Simulation summary

- amorphous In-Ga-Zn oxide (In:Ga:Zn = 3:1:2), In atom (bonded to 5 O; 3.95 Å from the defect) at interstitial H (charge -1; as a hydroxyl; nearest metals Ga at 2.5 Å, In at 2.8 Å, Zn at 2.8 Å, Zn at 3.2 Å and Ga at 3.3 Å): DFT-r2SCAN (remark: not checked against measurements; a learned potential made the glass; it may ionize in a larger cell; metals trap two of the electrons, and in HSE06 such forms are almost never as stable as charge +1; without the cell's charged background, about 0.2 eV higher per unit of positive charge; with the core hole its sign may differ) initial-state In 1s binding-energy shift (relative to its element's mean in the defect-free film) 0.39 eV, initial-state In 1s binding-energy shift (relative to the same atom without the defect) 0.19 eV
- amorphous InGaZnO_x (In/Ga/Zn molar ratio 2/2/1), In atom (neighbours O at 2.12, 2.13, 2.13, 2.14, 2.34 and 2.61 Å; nearest metal Ga at 3.18 Å), quenched sample no. 1, free of defects: DFT-r2SCAN (remark: not checked against measurements; a learned potential made the glass) initial-state In 1s binding-energy shift (relative to its element's mean in the defect-free film) 0.23 eV
- a-InGaZnO4 cooled at a rate of 270 × 10¹² K/s, In atom (bonded to 5 O; 2.77 Å from the defect) at an O vacancy holding one H (charge +1; as H on metal; the missing O was bonded to 1 In and 2 Zn; nearest metals Zn at 1.8 Å, In at 2.2 Å, Zn at 2.3 Å, In at 2.8 Å and Ga at 3.1 Å): DFT-r2SCAN (remark: not checked against measurements; a learned potential made the glass; includes a lasting rearrangement of the glass; without the cell's charged background, about 0.2 eV higher per unit of positive charge; with the core hole its sign may differ) initial-state In 1s binding-energy shift (relative to its element's mean in the defect-free film) 0.38 eV, initial-state In 1s binding-energy shift (relative to the same atom without the defect) 0.13 eV
- amorphous InGaZnO_x (In/Ga/Zn molar ratio 5/1/6), In atom (bonded to 6 O; 3.53 Å from the defect) at interstitial H (charge -1; as H on metal; nearest metals In at 1.9 Å, Zn at 1.9 Å, Zn at 3.0 Å, In at 3.1 Å and In at 3.3 Å): DFT-r2SCAN (remark: not checked against measurements; a learned potential made the glass; usually not the lowest form at this charge; without the cell's charged background, about 0.2 eV higher per unit of positive charge; with the core hole its sign may differ) initial-state In 1s binding-energy shift (relative to its element's mean in the defect-free film) 0.11 eV, initial-state In 1s binding-energy shift (relative to the same atom without the defect) 0.01 eV
- amorphous In2O3, In atom (bonded to 5 O; 3.28 Å from the defect) at an O vacancy holding one H (charge -1; as H on metal; the missing O was bonded to 3 In; nearest metals In at 2.1 Å, In at 2.4 Å, In at 2.5 Å, In at 3.2 Å and In at 3.6 Å): DFT-r2SCAN (remark: not checked against measurements; a learned potential made the glass; it may ionize in a larger cell; metals trap two of the electrons, and in HSE06 such forms are almost never as stable as charge +1; includes a lasting rearrangement of the glass; without the cell's charged background, about 0.2 eV higher per unit of positive charge; with the core hole its sign may differ) initial-state In 1s binding-energy shift (relative to its element's mean in the defect-free film) 0.02 eV, initial-state In 1s binding-energy shift (relative to the same atom without the defect) 0.03 eV
- amorphous In-Ga-Zn oxide (In:Ga:Zn = 3:1:1), In atom (bonded to 5 O; to 6 O without the defect; 3.54 Å from the defect) at an O vacancy (charge +2; the missing O was bonded to 2 In, 1 Ga and 1 Zn; nearest metals Zn at 2.1 Å, In at 2.5 Å, In at 2.5 Å, Ga at 2.7 Å and In at 3.5 Å): DFT-r2SCAN (remark: not checked against measurements; a learned potential made the glass; includes a lasting rearrangement of the glass; without the cell's charged background, about 0.2 eV higher per unit of positive charge; with the core hole its sign may differ) initial-state In 1s binding-energy shift (relative to its element's mean in the defect-free film) 0.40 eV, initial-state In 1s binding-energy shift (relative to the same atom without the defect) 0.33 eV
- amorphous InGaZnO_x (In/Ga/Zn molar ratio 1/1/2), In atom (bonded to 6 O; 3.65 Å from the defect) at an O vacancy (charge +2; the missing O was bonded to 1 In and 3 Zn; nearest metals In at 2.1 Å, Zn at 2.3 Å, Zn at 2.5 Å, Zn at 2.8 Å and Ga at 3.4 Å): DFT-r2SCAN (remark: not checked against measurements; a learned potential made the glass; without the cell's charged background, about 0.2 eV higher per unit of positive charge; with the core hole its sign may differ) initial-state In 1s binding-energy shift (relative to its element's mean in the defect-free film) 0.27 eV, initial-state In 1s binding-energy shift (relative to the same atom without the defect) 0.24 eV
- amorphous In-Ga oxide (In:Ga = 3:1), In atom (bonded to 6 O; 3.82 Å from the defect) at an O vacancy holding one H (charge +1; as H on metal; the missing O was bonded to 2 In and 2 Ga; nearest metals Ga at 2.0 Å, In at 2.1 Å, Ga at 2.3 Å, In at 2.7 Å and Ga at 3.3 Å): DFT-r2SCAN (remark: not checked against measurements; a learned potential made the glass; without the cell's charged background, about 0.2 eV higher per unit of positive charge; with the core hole its sign may differ) initial-state In 1s binding-energy shift (relative to its element's mean in the defect-free film) -0.08 eV, initial-state In 1s binding-energy shift (relative to the same atom without the defect) 0.13 eV
- amorphous In-Zn oxide (In:Zn = 1:1), In atom (neighbours O at 2.10, 2.21, 2.28, 2.37 and 2.45 Å; H at 1.84 Å; nearest metal In at 3.12 Å; 1.84 Å from the defect) at interstitial H (charge -1; as H on metal; nearest metals In at 1.8 Å, Zn at 1.9 Å, In at 2.5 Å, In at 2.8 Å and Zn at 2.8 Å): DFT-r2SCAN (remark: not checked against measurements; a learned potential made the glass; usually not the lowest form at this charge; without the cell's charged background, about 0.2 eV higher per unit of positive charge; with the core hole its sign may differ) initial-state In 1s binding-energy shift (relative to its element's mean in the defect-free film) 0.40 eV, initial-state In 1s binding-energy shift (relative to the same atom without the defect) 0.09 eV
- amorphous In-Ga-Zn oxide (In:Ga:Zn = 5:1:3), In atom (bonded to 5 O; 3.90 Å from the defect) at interstitial H (charge +1; as a hydroxyl; nearest metals Zn at 2.4 Å, In at 2.7 Å, In at 2.9 Å, In at 2.9 Å and In at 2.9 Å): DFT-r2SCAN (remark: not checked against measurements; a learned potential made the glass; includes a lasting rearrangement of the glass; without the cell's charged background, about 0.2 eV higher per unit of positive charge; with the core hole its sign may differ) initial-state In 1s binding-energy shift (relative to its element's mean in the defect-free film) -0.01 eV, initial-state In 1s binding-energy shift (relative to the same atom without the defect) -0.26 eV
- amorphous InGaZnO_x (In/Ga/Zn molar ratio 2/1/3), In atom (bonded to 6 O; 3.52 Å from the defect) at an O vacancy (charge 0; the missing O was bonded to 2 In and 1 Zn; nearest metals Zn at 1.7 Å, In at 1.9 Å, In at 2.1 Å, In at 3.3 Å and Zn at 3.5 Å): DFT-r2SCAN (remark: not checked against measurements; a learned potential made the glass; it may ionize in a larger cell; with the core hole its sign may differ) initial-state In 1s binding-energy shift (relative to its element's mean in the defect-free film) 0.23 eV, initial-state In 1s binding-energy shift (relative to the same atom without the defect) 0.13 eV
- amorphous indium-zinc oxide (5:1 In:Zn), In atom (bonded to 5 O; 3.27 Å from the defect) at interstitial H (charge +1; as a hydroxyl; nearest metals In at 2.5 Å, In at 2.6 Å, In at 2.7 Å, In at 2.9 Å and In at 3.0 Å): DFT-r2SCAN (remark: not checked against measurements; a learned potential made the glass; without the cell's charged background, about 0.2 eV higher per unit of positive charge; with the core hole its sign may differ) initial-state In 1s binding-energy shift (relative to its element's mean in the defect-free film) 0.25 eV, initial-state In 1s binding-energy shift (relative to the same atom without the defect) 0.01 eV
- amorphous InGaZnO_x (In/Ga/Zn molar ratio 3/2/1), In atom (bonded to 5 O; to 6 O without the defect; 2.38 Å from the defect) at an O vacancy (charge +2; the missing O was bonded to 3 In and 1 Ga; nearest metals Ga at 2.1 Å, In at 2.3 Å, In at 2.4 Å, In at 2.8 Å and Zn at 2.9 Å): DFT-r2SCAN (remark: not checked against measurements; a learned potential made the glass; includes a lasting rearrangement of the glass; without the cell's charged background, about 0.2 eV higher per unit of positive charge; with the core hole its sign may differ) initial-state In 1s binding-energy shift (relative to its element's mean in the defect-free film) -0.32 eV, initial-state In 1s binding-energy shift (relative to the same atom without the defect) -0.23 eV
- amorphous InGaZnO_x (In/Ga/Zn molar ratio 10/1/1), In atom (bonded to 5 O; 3.97 Å from the defect) at an O vacancy (charge +2; the missing O was bonded to 2 In, 1 Ga and 1 Zn; nearest metals Zn at 1.9 Å, In at 2.3 Å, In at 2.5 Å, Ga at 2.5 Å and Ga at 3.6 Å): DFT-r2SCAN (remark: not checked against measurements; a learned potential made the glass; without the cell's charged background, about 0.2 eV higher per unit of positive charge; with the core hole its sign may differ) initial-state In 1s binding-energy shift (relative to its element's mean in the defect-free film) 0.39 eV, initial-state In 1s binding-energy shift (relative to the same atom without the defect) 0.06 eV
- amorphous InGaZnO_x (In/Ga/Zn molar ratio 2/1/1), In atom (bonded to 5 O; 3.91 Å from the defect) at interstitial H (charge -1; as a hydroxyl; nearest metals Zn at 2.1 Å, Zn at 2.3 Å, Ga at 2.3 Å, In at 2.7 Å and In at 3.0 Å): DFT-r2SCAN (remark: not checked against measurements; a learned potential made the glass; it may ionize in a larger cell; metals trap two of the electrons, and in HSE06 such forms are almost never as stable as charge +1; without the cell's charged background, about 0.2 eV higher per unit of positive charge; with the core hole its sign may differ) initial-state In 1s binding-energy shift (relative to its element's mean in the defect-free film) 0.43 eV, initial-state In 1s binding-energy shift (relative to the same atom without the defect) 0.00 eV
- amorphous In-Zn oxide (In:Zn = 2:1), In atom (bonded to 6 O; 3.37 Å from the defect) at interstitial H (charge -1; as H on metal; nearest metals Zn at 1.7 Å, In at 1.8 Å, Zn at 3.0 Å, In at 3.2 Å and In at 3.3 Å): DFT-r2SCAN (remark: not checked against measurements; a learned potential made the glass; usually not the lowest form at this charge; without the cell's charged background, about 0.2 eV higher per unit of positive charge; with the core hole its sign may differ) initial-state In 1s binding-energy shift (relative to its element's mean in the defect-free film) 0.12 eV, initial-state In 1s binding-energy shift (relative to the same atom without the defect) 0.15 eV
- amorphous In-Ga-Zn oxide (In:Ga:Zn = 2:1:2), In atom (bonded to 5 O; 2.68 Å from the defect) at interstitial H (charge -1; as H on metal; nearest metals Zn at 1.7 Å, Zn at 1.7 Å, In at 2.7 Å, In at 3.2 Å and Zn at 3.4 Å): DFT-r2SCAN (remark: not checked against measurements; a learned potential made the glass; usually not the lowest form at this charge; without the cell's charged background, about 0.2 eV higher per unit of positive charge; with the core hole its sign may differ) initial-state In 1s binding-energy shift (relative to its element's mean in the defect-free film) 0.20 eV, initial-state In 1s binding-energy shift (relative to the same atom without the defect) 0.01 eV
- amorphous indium-zinc oxide (1:3 In:Zn), In atom (bonded to 5 O; to 6 O without the defect; 2.17 Å from the defect) at an O vacancy (charge +2; the missing O was bonded to 3 In and 1 Zn; nearest metals In at 2.0 Å, In at 2.2 Å, In at 2.6 Å, Zn at 2.8 Å and Zn at 2.9 Å): DFT-r2SCAN (remark: not checked against measurements; a learned potential made the glass; includes a lasting rearrangement of the glass; without the cell's charged background, about 0.2 eV higher per unit of positive charge; with the core hole its sign may differ) initial-state In 1s binding-energy shift (relative to its element's mean in the defect-free film) 0.30 eV, initial-state In 1s binding-energy shift (relative to the same atom without the defect) 0.41 eV
- amorphous InGaZnO_x (In/Ga/Zn molar ratio 1/3/6), In atom (with a share of the trapped electrons; neighbours O at 2.18, 2.25, 2.32 and 2.45 Å; nearest metal Zn at 2.91 Å; 2.85 Å from the defect) at an O vacancy holding one H (charge -1; as H on metal; the missing O was bonded to 1 In, 1 Ga and 2 Zn; nearest metals Ga at 1.9 Å, Zn at 2.0 Å, Zn at 2.3 Å, In at 2.9 Å and Zn at 3.5 Å): DFT-r2SCAN (remark: not checked against measurements; a learned potential made the glass; it may ionize in a larger cell; metals trap two of the electrons, and in HSE06 such forms are almost never as stable as charge +1; without the cell's charged background, about 0.2 eV higher per unit of positive charge; with the core hole its sign may differ) initial-state In 1s binding-energy shift (relative to its element's mean in the defect-free film) 0.04 eV, initial-state In 1s binding-energy shift (relative to the same atom without the defect) -0.24 eV